## 2H-WSe2 (space group P63/mmc), vacancy of Se next to interstitial H, 2H polytype, at the measured lattice, charge +1, atom: W with 1 H at 2.05 Å and 5 Se at 2.51 to 2.53 Å, 2.0 Å from the defect
r2SCAN ΔSCF results
remark: such values missed their lab check, which had only other elements; less sure, as charge may have moved towards the hole
core-level W 4f binding-energy shift (relative to the perfect crystal): 0.59 eV
final-state (screening) part of the W 4f shift (relative to the perfect crystal): -0.04 eV

## tungstenite (WS₂) (space group P6₃/mmc), C_S–Va_W complex, 2H polytype, at the measured lattice, charge -2, atom: W with 1 C at 2.25 Å and 5 S at 2.37 to 2.49 Å, 2.2 Å from the defect
PBEsol ΔSCF on r2SCAN geometries results
remark: such values missed their lab check, which had only other elements
core-level W 4f binding-energy shift (relative to the perfect crystal): -0.92 eV